* CsBr$_{2}$ (I4/mmm), (100)-oriented surface, 12.2 Å film: HLE17 EA 5.0 eV
* Ta4NbMo3 (Pmmm), neutral Nb vacancy, 32-atom cell, from the pure elements: r2SCAN E$_{f}$ 3.2 eV
* Ir$_{3}$CuZn$_{4}$ (I4/mmm), (100)-oriented surface, 10.5 Å film: r2SCAN γ$_{surf}$ 1.8 J m⁻²
* Ca$_{2}$PdPt$_{5}$Al$_{4}$ (Cmmm): SevenNet-0 (machine-learned potential) shear sound speed (polycrystalline) 2.031 km s⁻¹, Debye temperature (elastic) 259.5 K
* NaPdO$_{6}$I (P312), substitutional S impurity at the O site, 16.7% S: r2SCAN calculated maximum bandgap in the neighbourhood of the Fermi energy 1.445 eV, calculated HOMO-LUMO energy gap ΔE$_{HL}$ 1.445 eV
* K2NbSnO6 (Fm-3m), As substituting for Sn, 1 in 4: r2SCAN substitutional energy 0.6 eV
* orthorhombic zinc silicon nitride, substitutional Sb impurity at the Si site, 1 in 8: r2SCAN+rVV10 substitutional energy 6.6 eV
* ordered Si$_{0.5}$Ge$_{0.125}$Sn$_{0.375}$ (P3m1): MVS density of states within about 0.4 eV of the Fermi energy 0.038 states/eV per atom
* ZrPdSb (Pnma), neutral Zr-on-Pd antisite, 24-atom cell, from the pure elements: r2SCAN E$_{f}$ 1.2 eV
* NbMoWSe$_{6}$ (Cm): r2SCAN density of states within about 0.4 eV of the Fermi energy 0.360 states/eV per atom
* Sr$_{4}$Ru$_{2}$CoNiSi$_{4}$ (I$\bar{4}$2m): HSE06 speed of sound (longitudinal, polycrystalline) 4.252 km s⁻¹, shear sound speed (polycrystalline) 2.659 km s⁻¹, Debye temperature (elastic) 302.5 K
* AgRh3Ni5 (Fmm2): MS-B86bl density of states within about 0.4 eV of the Fermi energy 1.119 states/eV per atom, spin polarization around the Fermi energy -37.36 %, highest spin magnetic moment among all atomic sites 0.861 Bohr magnetons